First-principles data

Task: estimate the RPBE result for the Al_Si substitutional defect at the (114) symmetric [1-10]-tilt grain boundary in C11b MoSi2 (areal solute density 1/0.81 nm⁻²) (remark: not checked against measurements; the fracture surfaces are metastable).
Answer: Δ(2γ_int) per solute atom in the Rice-Wang model, solute at its most stable site on either fracture surface (negative = embrittling) 0.00 eV

Q: What does GGA-PBEsol give for Mn substituting for Si at the (101) twin boundary in C54 TiSi2 (one solute atom per 0.80 nm², with a the shortest axis and c the longest) (remark: not checked against measurements)?
A: The Δ(2γ_int) per solute atom in the Rice-Wang model, solute at its most stable site on either fracture surface (negative = embrittling) is -0.45 eV.